{"compound": "gaseous B(SH)3", "method": "PBE0-D3(BJ)", "d_B-S (central atom-ligand bond) [Å]": 1.801, "IAO net atomic charge on the central boron atom [e]": -0.16, "QTAIM atomic charge q(B) at the central atom [e]": 1.74}